Computed values

C17H11BrN2 (space group P-1)
functional: r2SCAN+rVV10
hole effective mass along a direction 15° from [111]: 3.5 m_0
hole effective mass along a direction 10° from [1−10]: 6.2 m_0
hole mass 17° off the ab-plane normal: 8.0 m_0

monoclinic Sr2La2CuMnO8 (space group C2/m)
functional: r2SCAN+U
mh at 8° to [001]: 0.72 m_0
hole effective mass along [010]: 2.7 m_0
valence-band hole effective mass at an angle of 8° to the reciprocal axis a*: 4.2 m_0

triclinic C30H30N2O16Tm2 (space group P-1)
functional: r2SCAN+rVV10
hole effective mass along a direction 9° from [01−1]: 6.5 m_0
hole effective mass along a direction 13° from [110]: 12 m_0
hole effective mass along a direction 16° from [1−1−1]: 35 m_0

tetragonal RbK2PdF5 (space group P4/mbm)
functional: r²SCAN
hole effective mass in the ab plane: 24 m_0
m*h,∥c: 33 m_0

triclinic TaS2Br2 (space group P-1)
functional: r2SCAN+rVV10
mh at 3° to [001]: 1.2 m_0
hole effective mass along a direction 25° from [1−10]: 5.0 m_0
mh* (10° from b*): 11 m_0

triclinic C11H23Cl2NSi2Ti (space group P-1)
functional: r2SCAN+rVV10
hole effective mass along a direction 12° from [10−1]: 25 m_0
hole effective mass along a direction 30° from [111]: 38 m_0

Bi2Pd(SeO3)4 (space group P21/c)
functional: r²SCAN
mh at 2° to [001]: 7.2 m_0
hole effective mass along [010]: 12 m_0

orthorhombic (H3O)BePO4 (space group Pna21)
functional: r²SCAN
hole eff. mass (a direction): 2.1 m_0
hole effective mass along [010]: 6.6 m_0
m*h,∥c: 10 m_0

Y6RuI10 (space group P-1)
functional: r2SCAN+rVV10
m*h,∥c: 0.77 m_0
hole effective mass along a direction 24° from [110]: 7.2 m_0
hole effective mass along a direction 9° from [1−10]: 15 m_0

Cs2V2O5 (space group C2/m)
functional: r2SCAN+U
hole effective mass along [010]: 5.5 m_0
hole eff. mass (a direction): 6.3 m_0

monoclinic CsPb3Br7 (space group C2/m)
functional: r2SCAN+rVV10
hole effective mass along [010]: 0.95 m_0
mh at 14° to [001]: 1.6 m_0
valence-band hole effective mass at an angle of 14° to the reciprocal axis a*: 2.0 m_0

triclinic C10H10Cl10Cu3N2 (space group P-1)
functional: r2SCAN+rVV10
valence-band hole effective mass at an angle of 6° to the reciprocal axis a*: 41 m_0

monoclinic C10H13BiI2O2 (space group C2/c)
functional: r2SCAN+rVV10
hole mass 5° off the ab-plane normal: 1.4 m_0
hole mass 5° off the a-axis: 2.9 m_0
hole effective mass along [010]: 14 m_0

hexagonal LuZn3As3 (space group P63/mmc)
functional: r²SCAN
hole effective mass in the ab plane: 0.31 m_0
m*h,∥c: 0.73 m_0

orthorhombic BaLuAgSe2S (space group Cmcm)
functional: r2SCAN+rVV10
hole eff. mass (a direction): 0.34 m_0
hole effective mass along [010]: 1.0 m_0
m*h,∥c: 1.2 m_0

monoclinic HoCoB5O10 (space group P21/c)
functional: r2SCAN+U
hole effective mass along [010]: 35 m_0
mh at 12° to [001]: 39 m_0

triclinic C17H15BrO3S (space group P-1)
functional: r2SCAN+rVV10
hole effective mass along a direction 3° from [1−10]: 5.3 m_0
hole effective mass along a direction 16° from [110]: 13 m_0

Cs3F5 (space group Fdd2)
functional: r²SCAN
hole eff. mass (a direction): 10 m_0

C2H8Br3CdN (space group P21/c)
functional: r2SCAN+rVV10
hole effective mass along [010]: 2.9 m_0
mh at 5° to [001]: 4.4 m_0
valence-band hole effective mass at an angle of 5° to the reciprocal axis a*: 27 m_0

RbK2AlP2 (space group Ibam)
functional: r2SCAN+rVV10
m*h,∥c: 0.71 m_0
hole eff. mass (a direction): 0.72 m_0
hole effective mass along [010]: 6.3 m_0

trigonal AgCuMgF6 (space group P-31c)
functional: r²SCAN
hole effective mass in the ab plane: 3.9 m_0
m*h,∥c: 2.6 m_0

trigonal EuGeSbO6 (space group P312)
functional: r²SCAN
hole effective mass in the ab plane: 4.1 m_0
m*h,∥c: 3.9 m_0

Ac2AuIrO8 (space group P-1)
functional: r²SCAN
hole mass 3° off the a-axis: 1.6 m_0
mh at 19° to [001]: 3.1 m_0
mh* (19° from b*): 20 m_0

triclinic C14H13NO6Zn (space group P-1)
functional: r2SCAN+rVV10
hole effective mass along a direction 20° from [101]: 7.8 m_0
hole effective mass along a direction 15° from [011]: 12 m_0
hole effective mass along a direction 9° from [110]: 21 m_0

monoclinic CaMnI4 (space group C2/m)
functional: r2SCAN+U+rVV10
hole effective mass along [010]: 0.41 m_0
hole effective mass along a direction 29° from [101]: 2.5 m_0

BaCuFeF7 (space group C2)
functional: r2SCAN+U
hole effective mass along [010]: 7.1 m_0
m*h,∥c: 14 m_0

monoclinic BaPt(PO4)2 (space group C2/m)
functional: r²SCAN
hole effective mass along [010]: 1.9 m_0
hole eff. mass (a direction): 2.8 m_0

monoclinic CsSiTe3 (space group Cc)
functional: r2SCAN+rVV10
hole mass 18° off the a-axis: 1.1 m_0
hole mass 18° off the ab-plane normal: 1.5 m_0
hole effective mass along [010]: 2.4 m_0

Bi2TeS5 (space group Cmcm)
functional: r2SCAN+rVV10
hole eff. mass (a direction): 0.22 m_0
m*h,∥c: 1.9 m_0
hole effective mass along [010]: 2.2 m_0

triclinic C14H32Br6P2Se (space group P-1)
functional: r2SCAN+rVV10
hole effective mass at 6° from the b axis: 17 m_0
hole mass 10° off the a-axis: 26 m_0

monoclinic Cs3TiCl6 (space group C2/c)
functional: r2SCAN+U+rVV10
m*h,∥c: 19 m_0
hole effective mass along [010]: 40 m_0

rhombohedral RbNaB2Br8 (space group R-3)
functional: r2SCAN+rVV10
hole effective mass in the ab plane: 6.4 m_0
m*h,∥c: 4.2 m_0